[HSE06 on r²SCAN geometries] amorphous InGaZnO4 (cooled at 3 K/ps), In atom (bonded to 6 O; 3.63 Å from the defect) at an O vacancy holding one H (charge -1; as H on metal; the missing O was bonded to 1 In, 1 Ga and 2 Zn; nearest metals Ga at 1.7 Å, Zn at 1.9 Å, In at 2.4 Å, Zn at 2.5 Å and Ga at 3.5 Å) (remark: such values missed their lab check, which had only other elements; a learned potential made the glass; it may ionize in a larger cell; metals trap two of the electrons, and in HSE06 such forms are almost never as stable as charge +1): ¹¹⁵In nuclear quadrupole coupling constant (C_Q) = -171 MHz